Calculated properties

Calculations on Sb on Zr's site in HfZrO4 (space group P21) with HSE06 yield a transition level (-/+) above E_v of 3.21 eV and a transition level (-/+) below E_c of 2.52 eV. With r2SCAN, we obtain for a neutral aluminum vacancy in orthorhombic AlPd₂ (space group Pnma) (Al-rich) a formation energy of the unrelaxed defect of 3.06 eV and a change in total magnetic moment of 0.0 μ_B. Calculations on the (001) facet of orthorhombic GeTe (space group Pnma) (Ge-terminated, with 2 Te beneath) with r2SCAN+rVV10 yield a directionally averaged tensile surface stress of 0.5 N/m. Calculations on the (100) facet of rutile SnO₂ (O-terminated, with Sn beneath, from the bulk band edges) with r2SCAN yield an electron affinity χ of 6.6 eV. Measurements on SnO2 (P42/mnm) find an electron affinity of 4.8 eV.